Calculated properties

formula & space group & system & method & computed widest gap near the Fermi level [eV] & computed gap between filled and empty levels [eV] \\
\hline
Al1 In3 O6 & No. 146 & V$_{\mathrm{Al}}$[0], 40-atom supercell & DFT-PBEsol & 1.363 & 0.000 \\